Crystal, Symmetry, Case, Method, Result
Al₃RhSn₂Zr₃, "P6̄2m, hexagonal", -, PET-OMat-S (machine-learned potential), minimum optical phonon frequency ω_min at the Γ point (imaginary modes negative) 98.32 cm-1
Mg₂NbPb, "C2/m, monoclinic", -, OFR2, volume per atom 19.9 Å³ per atom
2H-NbSe2, P63/mmc, +3% shear strain between [1-100] and [0001], r2SCAN meta-GGA, mean density of states in a window of roughly ±0.2 eV centred on EF 0.926 states/eV per atom
BrScTe, "C2/m, monoclinic", -, DFT-LDA, minimum optical phonon frequency ω_min at the Γ point (imaginary modes negative) 31.42 cm-1